Calculated properties

Crystal	Space group	Case	Functional	Remark	Result
La2Zr2O7	Fd-3m	-2% uniaxial strain along [110]	PBEsol	-	elastic strain energy 4.309 meV/atom; axial stress under uniaxial loading (tensile positive) -4.749 GPa
NbCo2	Fd-3m	+1% biaxial strain in the (111) plane	PET-OMat-S (machine-learned potential)	-	elastic strain energy 3.152 meV/atom; avg. in-plane stress (+ = tension) 3.857 GPa
Nb2AsP	Imm2	+4.5% shear strain between [010] and [100]	PBEsol	-	elastic strain energy 19.78 meV/atom; σ_shear 8.585 GPa
Rb6ClBr5	C2/m	+1% biaxial strain in the (100) plane	r2SCAN	-	elastic strain energy 0.659 meV/atom; avg. in-plane stress (+ = tension) 0.340 GPa
BaCd2P2	P-3m1	-1.6% biaxial strain in the (0001) plane	CHGNet 0.3.0 (machine-learned potential)	-	elastic strain energy 2.183 meV/atom; avg. in-plane stress (+ = tension) -0.932 GPa
tetragonal ZrO2	-	+2% biaxial strain in the (001) plane	rigid-ion Morse (force field)	doubtful	elastic strain energy 19.68 meV/atom; avg. in-plane stress (+ = tension) 13.81 GPa
K2TaNbO6	P4mm	-2% biaxial strain in the (001) plane	vdW-DF-C09	-	elastic strain energy 14.50 meV/atom; avg. in-plane stress (+ = tension) -8.978 GPa
InAl2P3	P3m1	+3.6% shear strain between [0001] and [1-100]	GFN1-xTB (tight binding)	-	elastic strain energy 2.513 meV/atom; σ_shear 0.958 GPa
Sn2GeSe6	P-31m	+2.4% biaxial strain in the (0001) plane, other dimensions held	rev-vdW-DF2	-	elastic strain energy 10.95 meV/atom; avg. in-plane stress (+ = tension) 2.840 GPa
Zn2SeTe	P3m1	+4.5% shear strain between [11-20] and [1-100]	r2SCAN	-	elastic strain energy 4.363 meV/atom; σ_shear 1.156 GPa
Al2AsSb	R3m	-4.5% uniaxial strain along [0001]	PBE	-	elastic strain energy 18.19 meV/atom; axial stress under uniaxial loading (tensile positive) -4.748 GPa
Ti2TaNi2Al11	P4mm	+2% biaxial strain in the (100) plane	PET-OMat-S (machine-learned potential)	-	elastic strain energy 7.371 meV/atom; avg. in-plane stress (+ = tension) 3.800 GPa
PVO4	Cmmm	-1.2% biaxial strain in the (001) plane	PET-OMat-S (machine-learned potential)	-	elastic strain energy 3.319 meV/atom; avg. in-plane stress (+ = tension) -5.006 GPa
Li2HfWO6	R3	-1.5% uniaxial strain along [0001]	SevenNet-0 (machine-learned potential)	-	elastic strain energy 1.273 meV/atom; axial stress under uniaxial loading (tensile positive) -2.443 GPa
KNaI2	R-3m	-3% biaxial strain in the (0001) plane	RPBE	-	elastic strain energy 4.884 meV/atom; avg. in-plane stress (+ = tension) -0.600 GPa
alpha-Zr	P63/mmc	-3.6% biaxial strain in the (0001) plane, other dimensions held	PET-MAD-S 1.6 (machine-learned potential)	-	elastic strain energy 39.13 meV/atom; avg. in-plane stress (+ = tension) -7.731 GPa
CdZnS2	P3m1	+3% uniaxial strain along [11-20]	HSE06	doubtful: it includes the strain energy of another functional's geometry	elastic strain energy 4.848 meV/atom
MnFeNi2P2	Pmn21	+2% uniaxial strain along [100]	PET-OMat-S (machine-learned potential)	-	elastic strain energy 2.263 meV/atom; axial stress under uniaxial loading (tensile positive) 3.335 GPa
AgCuAu2Sn2	Cmcm	-1.2% biaxial strain in the (001) plane	r2SCAN	doubtful	elastic strain energy 2.840 meV/atom
HfSSe	P3m1	+3% biaxial strain in the (0001) plane	LDA	-	elastic strain energy 18.66 meV/atom; avg. in-plane stress (+ = tension) 4.305 GPa
SnSi3CGe3	Cm	-1.5% biaxial strain in the (001) plane	PET-MAD-S 1.6 (machine-learned potential)	-	elastic strain energy 4.931 meV/atom; avg. in-plane stress (+ = tension) -2.698 GPa
InFe3O6	R3	+2% biaxial strain in the (0001) plane	PBEsol	doubtful	elastic strain energy 8.137 meV/atom
YGaAlN3	Imm2	+2.4% biaxial strain in the (001) plane, other dimensions held	PET-OMat-S (machine-learned potential)	-	elastic strain energy 16.88 meV/atom; avg. in-plane stress (+ = tension) 9.613 GPa
TaMo3S5Se3	P3m1	+1% biaxial strain in the (0001) plane	PET-OMat-S+D3(BJ) (machine-learned potential)	-	elastic strain energy 2.812 meV/atom; avg. in-plane stress (+ = tension) 2.394 GPa